Simulation summary

Formula; Symmetry; Case; Functional; Remark; Result
VIr2Al8; Immm; (100) surface, ending in VIr2Al8 over VIr2Al8; r2SCAN; -; isotropic surface stress f (tensile positive) 2.3 N/m
monoclinic HfO2; P21/c; C on O's site; HSE06; -; "(+4/+3) transition level above the valence band 2.62 eV; (+4/+3) transition level below the conduction band 3.07 eV; (+3/+1) transition level above the valence band 2.87 eV; (+3/+1) transition level below the conduction band 2.82 eV; (+1/-2) transition level above the valence band 2.97 eV; (+1/-2) transition level below the conduction band 2.72 eV"
CaAlTaO5; C2/c; self-trapped electron; r2SCAN; -; "E_trap 0.36 eV; depth of the level below the bottom of the conduction band 1.14 eV; energy cost of the lattice distortion 0.78 eV; hopping energy barrier E_hop 0.04 eV"
Cu6Hg3As4S12; R3; La on Hg's site, in the growth that favours it most; r2SCAN with HSE06 band edges; -; "formation energy at the VBM for charge state +1 1.11 eV; formation energy at the VBM for charge state 0 2.24 eV; formation energy at the VBM for charge state -1 3.12 eV"
TlCdBr2F; P21/m; -; r2SCAN+rVV10; -; "exfoliation energy 12.6 meV/Å²; E_exfol/atom 50 meV atom⁻¹; E_exf (unrelaxed layer) 15.7 meV/Å²; single-layer ionisation potential 6.90 eV"
(10-1)-oriented triclinic Ti2Se9 surface; P-1; top layer Se, then Se and Se, from the bulk band edges; r2SCAN+rVV10; -; IP 5.38 eV
(001)-oriented orthorhombic C4H6MnO6 surface; P212121; top layer H (out of H3O2), then H2O2 (out of H3O2) and MnO; r2SCAN+U+rVV10; -; local moment on the manganese atoms nearest the surface 4.06 μB
orthorhombic barium yttrium oxide (BaY2O4); Pnma; substitutional holmium on the yttrium site, 4c site at fractional coordinates (0.08, 0.25, 0.89), growth optimized for forming this defect; r2SCAN with HSE06 band edges; -; formation energy at the VBM for charge state 0 0.09 eV
(001)-oriented orthorhombic ordered Sr1.5Ca1.5Au2 surface; Amm2; top layer Sr, then Sr2Au2; r2SCAN; -; WF 2.63 eV
ε-bismuth sesquioxide; -; substitutional chlorine on the oxygen site, 8e site, x = 0.13, y = 0.06, z = 0.83, in the growth limit that most favours the defect; r2SCAN with HSE06 band edges; -; "formation energy at the VBM for charge state +1 -0.39 eV; formation energy at the VBM for charge state 0 2.06 eV; formation energy at the VBM for charge state -1 5.00 eV"
monoclinic Mg2Pt3O8; C2/m; platinum interstitial; r2SCAN with HSE06 band edges; further charges may be stable; "zero-phonon line (ZPL) for electron capture at q = +2 1.69 eV; relaxation energy E_rel (electron capture, initial charge +2) 0.29 eV; average phonon energy ⟨ħω⟩ for electron trapping at a defect of charge +2 60 meV; lower bound on the electron–phonon coupling strength (Huang–Rhys S) for electron capture at defect charge +2 4.8; configuration-coordinate crossing-point barrier for electron capture by the +2 charge state 1.72 eV; photoluminescence peak energy for radiative recombination of a conduction-band electron with the defect in charge state +2 1.40 eV"
(001)-oriented blödite-type Na2Ni(SO4)2·4H2O surface; -; top layer O, then H; r2SCAN+U; -; "filled surface-state level above Ev 0.22 eV; isotropic surface stress f (tensile positive) 0.2 N/m"
NaH4I; Immm; -; HSE06; The exfoliation energy lies outside the usual range, so it may be wrong; calculated Eg (monolayer) 5.48 eV
monoclinic dibarium germanate (Ba2GeO4); P21/c; (010) surface plane, top layer half a plane of Ba2O2, then Ba, 2 O, GeO, GeO, 2 O, Ba and Ba2O2; r2SCAN; -; isotropic surface stress f (tensile positive) 0.7 N/m
monoclinic Sr2RhSbO6; P21/c; rhodium vacancy, growth conditions giving the lowest defect formation energy; r2SCAN with HSE06 band edges; further charges may be stable; formation energy with the Fermi level at midgap 3.01 eV
triclinic CaBi6V4O20; P-1; substitutional fluorine on the oxygen site, Wyckoff position 2i (0.25, 0.19, 0.76), at the chemical potential limit that most favours the defect; r2SCAN with HSE06 band edges; -; formation energy with the Fermi level at midgap 0.22 eV
rhombohedral Ba2Mg(BO3)2; R-3m; antisite magnesium on the barium sublattice; r2SCAN with HSE06 band edges; -; free-to-bound emission linewidth at 300 K (hole capture in charge state -1) 0.70 eV
(110)-oriented tetragonal Ag2CdSiO4 surface; I-4; top layer half a plane of AgCd, then O; r2SCAN; -; isotropic surface stress f (tensile positive) 1.1 N/m
monoclinic Bi14O16(SeO4)5; C2; oxygen vacancy, on the 4c site with fractional coordinates (0.23, 0.22, 0.31); r2SCAN with HSE06 band edges; further charges may be stable; "(+2/+1) double donor level above the valence band 2.51 eV; (+2/+1) double donor level below the conduction band 1.35 eV; (+1/0) donor level above the valence band 2.79 eV; (+1/0) donor level below the conduction band 1.07 eV"
monoclinic strontium selenite (SrSeO3); P21/m; substitutional nickel on the strontium site; r2SCAN with HSE06 band edges; -; "zero-phonon transition energy for hole capture by the q = -1 defect 3.76 eV; E_rel (h⁺ capture at q = -1) 1.32 eV; average vibrational quantum for hole capture by a center of charge -1 38 meV; classical barrier for nonradiative hole capture in charge state -1 1.13 eV; peak photon energy emitted if hole capture by the -1 charge state is radiative 2.44 eV; free-to-bound emission linewidth at 300 K (hole capture in charge state -1) 0.67 eV"
Ti3InN; Pm-3m; dilute O solute on N's site; r2SCAN; -; "ΔH_soln (at solute saturation) 0.33 eV; solute-induced volume change 0.5 Å³ per solute atom"
Cu5O2(PO4)2; P-1; -; r2SCAN; -; calculated Eg^dir 1.10 eV
tetragonal ordered Mg0.75Zn0.25O; P4/mmm; substitutional aluminum on the magnesium site, under growth conditions most conducive to the defect, on the 1a site at (0, 0, 0); r2SCAN with HSE06 band edges; -; "formation energy at the VBM for charge state +1 -2.07 eV; formation energy at the VBM for charge state 0 2.42 eV"
rock-salt muriate of potash; -; potassium vacancy hopping, singly negative; RPA+ on HSE06's orbitals; -; activation energy for one nearest-neighbor hop (4.45 Å) 0.71 eV